Simulation summary

1. amorphous 1:4:1 indium-gallium-zinc oxide, O atom (bonded to 2 Ga and 1 Zn; 2.76 Å from the defect) at interstitial H (charge -1; as a hydroxyl; nearest metals Ga at 2.5 Å, Zn at 2.5 Å, Ga at 2.5 Å, Ga at 2.5 Å and Ga at 2.7 Å): HSE06 on r2SCAN geometries (remark: such values missed their lab check; a learned potential made the glass; metals trap two of the electrons, and in HSE06 such forms are almost never as stable as charge +1; includes a lasting rearrangement of the glass) ¹⁷O C_Q 4.87 MHz
2. amorphous Ga-Zn-O with Ga:Zn = 2:1, O atom (bonded to 2 Ga and 1 Zn; 2.59 Å from the defect) at an O vacancy with one H 2.5 Å away (charge -1; as H on metal; the missing O was bonded to 2 Ga and 2 Zn; the metals nearest to the vacant site are Zn at 1.6 Å, Ga at 2.1 Å, Ga at 2.2 Å, Zn at 2.4 Å and Ga at 3.6 Å): r²SCAN (remark: such values missed their lab check; a learned potential made the glass; metals trap two of the electrons) ¹⁷O C_Q 5.11 MHz, asymmetry parameter η of the electric field gradient tensor 0.30
3. amorphous In-Ga-Zn oxide (In:Ga:Zn = 3:2:1), O atom (bonded to 2 In and 2 Zn; 3.23 Å from the defect) at an O vacancy holding one H (charge -1; as H on metal; the missing O was bonded to 2 In, 1 Ga and 1 Zn; nearest metals Ga at 1.6 Å, In at 2.1 Å, In at 2.2 Å, Zn at 2.9 Å and Zn at 3.0 Å): LAK on r2SCAN geometries (remark: such values missed their lab check; a learned potential made the glass; it may ionize in a larger cell; metals trap two of the electrons, and in HSE06 such forms are almost never as stable as charge +1) ¹⁷O C_Q 2.55 MHz
4. amorphous Ga-Zn oxide (Ga:Zn = 5:1), O atom (bonded to 3 Ga at 1.82 to 1.91 Å), defect-free, quenched sample 5: r2SCAN with semicore states (remark: such values missed their lab check; a learned potential made the glass) ¹⁷O C_Q 6.13 MHz